At the r2SCAN meta-GGA level, an In atom (bonded to 5 O; 3.86 Å from the defect) at an O vacancy (charge 0; the missing O was bonded to 2 In and 1 Ga; nearest metals In at 1.9 Å, In at 2.1 Å, Ga at 2.2 Å, In at 3.6 Å and In at 3.6 Å) in indium gallium oxide (amorphous, 2 In per 1 Ga) (remark: not checked against measurements; a learned potential made the glass; it may ionize in a larger cell; with the core hole its sign may differ) shows an initial-state In 1s binding-energy shift (relative to its element's mean in the defect-free film) of -0.38 eV and an initial-state In 1s binding-energy shift (relative to the same atom without the defect) of -0.01 eV.

At the r2SCAN meta-GGA level, an In atom (bonded to 6 O; 3.42 Å from the defect) at an O vacancy holding two H (charge 0; as two H on metals; the missing O was bonded to 1 In and 2 Ga; nearest metals Ga at 2.0 Å, Ga at 2.2 Å, In at 2.7 Å, In at 3.4 Å and In at 3.6 Å) in amorphous indium gallium zinc oxide with an atomic ratio of In:Ga:Zn = 3:1:1 (remark: not checked against measurements; a learned potential made the glass; with the core hole its sign may differ) shows an initial-state In 1s binding-energy shift (relative to its element's mean in the defect-free film) of 0.04 eV and an initial-state In 1s binding-energy shift (relative to the same atom without the defect) of 0.08 eV.

According to r2SCAN meta-GGA, an In atom (bonded to 6 O; 2.72 Å from the defect) at interstitial H (charge -1; as a hydroxyl; nearest metals Zn at 2.3 Å, Zn at 2.4 Å, Zn at 2.7 Å, In at 2.7 Å and In at 3.0 Å) in amorphous In-Zn oxide (In:Zn = 2:1) (remark: not checked against measurements; a learned potential made the glass; it may ionize in a larger cell; metals trap two of the electrons, and in HSE06 such forms are almost never as stable as charge +1; without the cell's charged background, about 0.2 eV higher per unit of positive charge; with the core hole its sign may differ) has an initial-state In 1s binding-energy shift (relative to its element's mean in the defect-free film) of -0.14 eV and an initial-state In 1s binding-energy shift (relative to the same atom without the defect) of 0.03 eV.

At the r2SCAN meta-GGA level, an In atom (bonded to 5 O; 3.03 Å from the defect) at interstitial H (charge +1; as a hydroxyl; nearest metals In at 2.6 Å, In at 2.7 Å, In at 2.7 Å, In at 3.0 Å and In at 3.1 Å) in amorphous indium gallium zinc oxide with an atomic ratio of In:Ga:Zn = 4:1:1 (remark: not checked against measurements; a learned potential made the glass; without the cell's charged background, about 0.2 eV higher per unit of positive charge; with the core hole its sign may differ) shows an initial-state In 1s binding-energy shift (relative to its element's mean in the defect-free film) of -0.05 eV and an initial-state In 1s binding-energy shift (relative to the same atom without the defect) of 0.11 eV.

At the r2SCAN meta-GGA level, an In atom (bonded to 5 O; 2.93 Å from the defect) at interstitial H (charge -1; as a hydroxyl; nearest metals Ga at 2.5 Å, In at 2.7 Å, In at 2.9 Å, In at 2.9 Å and In at 3.0 Å) in amorphous indium gallium zinc oxide with an atomic ratio of In:Ga:Zn = 3:2:1 (remark: not checked against measurements; a learned potential made the glass; it may ionize in a larger cell; metals trap two of the electrons, and in HSE06 such forms are almost never as stable as charge +1; includes a lasting rearrangement of the glass; without the cell's charged background, about 0.2 eV higher per unit of positive charge; with the core hole its sign may differ) shows an initial-state In 1s binding-energy shift (relative to its element's mean in the defect-free film) of 0.14 eV and an initial-state In 1s binding-energy shift (relative to the same atom without the defect) of 0.02 eV.

According to r2SCAN meta-GGA, an In atom (bonded to 5 O; 2.36 Å from the defect) at an O vacancy (charge +2; the missing O was bonded to 2 In and 2 Zn; nearest metals Zn at 1.8 Å, Zn at 2.0 Å, In at 2.4 Å, In at 2.4 Å and Ga at 3.1 Å) in amorphous In-Ga-Zn oxide (In:Ga:Zn = 5:1:3) (remark: not checked against measurements; a learned potential made the glass; includes a lasting rearrangement of the glass; without the cell's charged background, about 0.2 eV higher per unit of positive charge; with the core hole its sign may differ) has an initial-state In 1s binding-energy shift (relative to its element's mean in the defect-free film) of 0.26 eV and an initial-state In 1s binding-energy shift (relative to the same atom without the defect) of -0.06 eV.

According to r2SCAN meta-GGA, an In atom (bonded to 6 O; 3.97 Å from the defect) at an O vacancy with one H 2.3 Å away (charge -1; as H on metal; the missing O was bonded to 1 In, 1 Ga and 1 Zn; the metals nearest to the vacant site are Ga at 1.6 Å, In at 1.8 Å, Zn at 2.6 Å, Zn at 2.9 Å and Ga at 3.4 Å) in amorphous In-Ga-Zn oxide (In:Ga:Zn = 2:1:1) (remark: not checked against measurements; a learned potential made the glass; metals trap two of the electrons, and in HSE06 such forms are almost never as stable as charge +1; without the cell's charged background, about 0.2 eV higher per unit of positive charge; with the core hole its sign may differ) has an initial-state In 1s binding-energy shift (relative to its element's mean in the defect-free film) of 0.42 eV and an initial-state In 1s binding-energy shift (relative to the same atom without the defect) of -0.04 eV.

At the r2SCAN meta-GGA level, an In atom (with a share of the trapped electrons; neighbours O at 2.13, 2.22, 2.25 and 2.27 Å; nearest metal In at 3.02 Å; 1.81 Å from the defect) at an O vacancy (charge 0; the missing O was bonded to 3 In; nearest metals In at 1.8 Å, In at 1.9 Å, In at 2.2 Å, Zn at 3.4 Å and Zn at 3.5 Å) in indium zinc oxide (amorphous, 5 In per 1 Zn) (remark: not checked against measurements; a learned potential made the glass; it may ionize in a larger cell; includes a lasting rearrangement of the glass; with the core hole its sign may differ) shows an initial-state In 1s binding-energy shift (relative to its element's mean in the defect-free film) of 0.48 eV and an initial-state In 1s binding-energy shift (relative to the same atom without the defect) of 0.34 eV.

At the r2SCAN meta-GGA level, an In atom (bonded to 4 O; 3.92 Å from the defect) at an O vacancy with one H 2.7 Å away (charge -1; as H on metal; the missing O was bonded to 1 In, 1 Ga and 1 Zn; the metals nearest to the vacant site are Ga at 1.6 Å, Zn at 1.7 Å, In at 2.3 Å, Zn at 3.2 Å and Zn at 3.7 Å) in amorphous indium gallium zinc oxide with an atomic ratio of In:Ga:Zn = 5:1:6 (remark: not checked against measurements; a learned potential made the glass; it may ionize in a larger cell; metals trap two of the electrons, and in HSE06 such forms are almost never as stable as charge +1; without the cell's charged background, about 0.2 eV higher per unit of positive charge; with the core hole its sign may differ) shows an initial-state In 1s binding-energy shift (relative to its element's mean in the defect-free film) of 0.00 eV and an initial-state In 1s binding-energy shift (relative to the same atom without the defect) of -0.04 eV.

According to r2SCAN meta-GGA, an In atom (bonded to 6 O; 2.78 Å from the defect) at interstitial H (charge -1; as a hydroxyl; nearest metals Ga at 2.3 Å, Zn at 2.4 Å, Zn at 2.7 Å, In at 2.8 Å and Ga at 2.8 Å) in amorphous indium gallium zinc oxide with an atomic ratio of In:Ga:Zn = 1:3:2 (remark: not checked against measurements; a learned potential made the glass; metals trap two of the electrons, and in HSE06 such forms are almost never as stable as charge +1; includes a lasting rearrangement of the glass; without the cell's charged background, about 0.2 eV higher per unit of positive charge; with the core hole its sign may differ) has an initial-state In 1s binding-energy shift (relative to its element's mean in the defect-free film) of -0.02 eV and an initial-state In 1s binding-energy shift (relative to the same atom without the defect) of -0.26 eV.

According to r2SCAN meta-GGA, an In atom (bonded to 6 O; 3.92 Å from the defect) at interstitial H (charge -1; as H on metal; nearest metals In at 1.9 Å, In at 2.0 Å, In at 2.6 Å, In at 3.2 Å and In at 3.5 Å) in indium zinc oxide (amorphous, 1 In per 1 Zn) (remark: not checked against measurements; a learned potential made the glass; usually not the lowest form at this charge; without the cell's charged background, about 0.2 eV higher per unit of positive charge; with the core hole its sign may differ) has an initial-state In 1s binding-energy shift (relative to its element's mean in the defect-free film) of -0.10 eV and an initial-state In 1s binding-energy shift (relative to the same atom without the defect) of -0.06 eV.

At the r2SCAN meta-GGA level, an In atom (bonded to 5 O; 3.88 Å from the defect) at an O vacancy holding two H (charge 0; as two H on metals; the missing O was bonded to 3 In and 1 Ga; nearest metals In at 1.9 Å, In at 2.1 Å, Ga at 2.4 Å, In at 2.5 Å and In at 3.9 Å) in indium gallium oxide (amorphous, 1 In per 1 Ga) (remark: not checked against measurements; a learned potential made the glass; with the core hole its sign may differ) shows an initial-state In 1s binding-energy shift (relative to its element's mean in the defect-free film) of 0.13 eV and an initial-state In 1s binding-energy shift (relative to the same atom without the defect) of 0.06 eV.

According to r2SCAN meta-GGA, an In atom (bonded to 6 O; 2.97 Å from the defect) at interstitial H (charge -1; as H on metal; nearest metals In at 1.8 Å, In at 1.9 Å, In at 3.0 Å, In at 3.1 Å and In at 3.1 Å) in indium gallium oxide (amorphous, 3 In per 1 Ga) (remark: not checked against measurements; a learned potential made the glass; usually not the lowest form at this charge; without the cell's charged background, about 0.2 eV higher per unit of positive charge; with the core hole its sign may differ) has an initial-state In 1s binding-energy shift (relative to its element's mean in the defect-free film) of -0.25 eV and an initial-state In 1s binding-energy shift (relative to the same atom without the defect) of -0.18 eV.

At the r2SCAN meta-GGA level, an In atom (bonded to 4 O; 2.76 Å from the defect) at interstitial H (charge -1; as H on metal; nearest metals In at 1.8 Å, Zn at 2.4 Å, Zn at 2.5 Å, In at 2.8 Å and Zn at 3.0 Å) in amorphous indium gallium zinc oxide with an atomic ratio of In:Ga:Zn = 2:1:3 (remark: not checked against measurements; a learned potential made the glass; usually not the lowest form at this charge; without the cell's charged background, about 0.2 eV higher per unit of positive charge; with the core hole its sign may differ) shows an initial-state In 1s binding-energy shift (relative to its element's mean in the defect-free film) of 0.63 eV and an initial-state In 1s binding-energy shift (relative to the same atom without the defect) of 0.10 eV.

At the r2SCAN meta-GGA level, an In atom (bonded to 5 O; 3.23 Å from the defect) at interstitial H (charge +1; as a hydroxyl; nearest metals Zn at 2.3 Å, In at 2.7 Å, Zn at 2.8 Å, In at 2.9 Å and Zn at 3.0 Å) in amorphous In-Zn oxide (In:Zn = 1:2) (remark: not checked against measurements; a learned potential made the glass; includes a lasting rearrangement of the glass; without the cell's charged background, about 0.2 eV higher per unit of positive charge; with the core hole its sign may differ) shows an initial-state In 1s binding-energy shift (relative to its element's mean in the defect-free film) of 0.18 eV and an initial-state In 1s binding-energy shift (relative to the same atom without the defect) of -0.24 eV.

At the r2SCAN meta-GGA level, an In atom (bonded to 5 O and 1 H; to 6 O without the defect; 1.80 Å from the defect) at an O vacancy holding two H (charge 0; as two H on metals; the missing O was bonded to 2 In, 1 Ga and 1 Zn; nearest metals Zn at 2.1 Å, In at 2.2 Å, Ga at 2.3 Å, In at 2.4 Å and In at 3.3 Å) in amorphous indium gallium zinc oxide with an atomic ratio of In:Ga:Zn = 1:2:1 (remark: not checked against measurements; a learned potential made the glass; with the core hole its sign may differ) shows an initial-state In 1s binding-energy shift (relative to its element's mean in the defect-free film) of -0.31 eV and an initial-state In 1s binding-energy shift (relative to the same atom without the defect) of -0.03 eV.

At the r2SCAN meta-GGA level, an In atom (neighbours O at 2.03, 2.06, 2.11, 2.24 and 2.46 Å; nearest metal Zn at 3.08 Å) in amorphous indium gallium zinc oxide with an atomic ratio of In:Ga:Zn = 2:1:2 (pristine, quenched model 6) (remark: not checked against measurements; a learned potential made the glass) shows an initial-state In 1s binding-energy shift (relative to its element's mean in the defect-free film) of 0.21 eV.

At the r2SCAN meta-GGA level, an In atom (bonded to 6 O; 2.66 Å from the defect) at interstitial H (charge +1; as a hydroxyl; nearest metals Ga at 2.6 Å, In at 2.7 Å, In at 2.7 Å, Zn at 3.2 Å and Ga at 3.2 Å) in amorphous indium gallium zinc oxide with an atomic ratio of In:Ga:Zn = 2:3:1 (remark: not checked against measurements; a learned potential made the glass; includes a lasting rearrangement of the glass; without the cell's charged background, about 0.2 eV higher per unit of positive charge; with the core hole its sign may differ) shows an initial-state In 1s binding-energy shift (relative to its element's mean in the defect-free film) of 0.09 eV and an initial-state In 1s binding-energy shift (relative to the same atom without the defect) of 0.08 eV.

At the r2SCAN meta-GGA level, an In atom (bonded to 6 O; 3.84 Å from the defect) at interstitial H (charge -1; as a hydroxyl; nearest metals In at 2.6 Å, In at 2.7 Å, In at 2.8 Å, In at 3.5 Å and In at 3.6 Å) in amorphous In₂O₃ (a-In₂O₃) (remark: not checked against measurements; a learned potential made the glass; the structure isn't a minimum in HSE06; it may ionize in a larger cell; metals trap two of the electrons, and in HSE06 such forms are almost never as stable as charge +1; includes a lasting rearrangement of the glass; without the cell's charged background, about 0.2 eV higher per unit of positive charge; with the core hole its sign may differ) shows an initial-state In 1s binding-energy shift (relative to its element's mean in the defect-free film) of -0.49 eV and an initial-state In 1s binding-energy shift (relative to the same atom without the defect) of 0.07 eV.

According to r2SCAN meta-GGA, an In atom (bonded to 6 O; to 5 O without the defect; 3.86 Å from the defect) at an O vacancy (charge +2; the missing O was bonded to 1 In, 2 Ga and 1 Zn; nearest metals Zn at 2.2 Å, Ga at 2.3 Å, Ga at 2.4 Å, In at 2.5 Å and Zn at 3.4 Å) in amorphous indium gallium zinc oxide with an atomic ratio of In:Ga:Zn = 3:1:2 (remark: not checked against measurements; a learned potential made the glass; without the cell's charged background, about 0.2 eV higher per unit of positive charge; with the core hole its sign may differ) has an initial-state In 1s binding-energy shift (relative to its element's mean in the defect-free film) of 0.34 eV and an initial-state In 1s binding-energy shift (relative to the same atom without the defect) of 0.10 eV.

According to r2SCAN meta-GGA, an In atom (bonded to 5 O; 3.20 Å from the defect) at an O vacancy (charge +2; the missing O was bonded to 2 In and 1 Ga; nearest metals Ga at 2.1 Å, In at 2.3 Å, In at 3.2 Å, In at 3.2 Å and Zn at 4.0 Å) in amorphous InGaZnO4 of low density (4.75 g/cm³) (remark: not checked against measurements; a learned potential made the glass; includes a lasting rearrangement of the glass; without the cell's charged background, about 0.2 eV higher per unit of positive charge; with the core hole its sign may differ) has an initial-state In 1s binding-energy shift (relative to its element's mean in the defect-free film) of -0.14 eV and an initial-state In 1s binding-energy shift (relative to the same atom without the defect) of 0.01 eV.

According to r2SCAN meta-GGA, an In atom (bonded to 6 O; 2.45 Å from the defect) at an O vacancy holding two H (charge +2; as one H on metal and a hydroxyl; the missing O was bonded to 2 In and 1 Ga; nearest metals Ga at 1.9 Å, In at 2.7 Å, Ga at 3.0 Å, Ga at 3.2 Å and In at 3.4 Å) in amorphous In-Ga oxide (In:Ga = 1:2) (remark: not checked against measurements; a learned potential made the glass; without the cell's charged background, about 0.2 eV higher per unit of positive charge; with the core hole its sign may differ) has an initial-state In 1s binding-energy shift (relative to its element's mean in the defect-free film) of -0.28 eV and an initial-state In 1s binding-energy shift (relative to the same atom without the defect) of 0.21 eV.

At the r2SCAN meta-GGA level, an In atom (bonded to 6 O; 3.91 Å from the defect) at interstitial H (charge +1; as a hydroxyl; nearest metals Zn at 2.5 Å, In at 2.7 Å, In at 2.8 Å, In at 2.8 Å and In at 3.4 Å) in amorphous indium gallium zinc oxide with an atomic ratio of In:Ga:Zn = 10:1:1 (remark: not checked against measurements; a learned potential made the glass; without the cell's charged background, about 0.2 eV higher per unit of positive charge; with the core hole its sign may differ) shows an initial-state In 1s binding-energy shift (relative to its element's mean in the defect-free film) of 0.01 eV and an initial-state In 1s binding-energy shift (relative to the same atom without the defect) of 0.08 eV.

According to r2SCAN meta-GGA, an In atom (bonded to 5 O; 3.29 Å from the defect) at an O vacancy holding two H (charge +2; as one H on metal and a hydroxyl; the missing O was bonded to 1 In and 3 Zn; nearest metals In at 1.9 Å, Zn at 2.2 Å, Zn at 2.2 Å, Zn at 2.3 Å and In at 3.3 Å) in amorphous In-Zn oxide (In:Zn = 1:3) (remark: not checked against measurements; a learned potential made the glass; without the cell's charged background, about 0.2 eV higher per unit of positive charge; with the core hole its sign may differ) has an initial-state In 1s binding-energy shift (relative to its element's mean in the defect-free film) of 0.27 eV and an initial-state In 1s binding-energy shift (relative to the same atom without the defect) of 0.13 eV.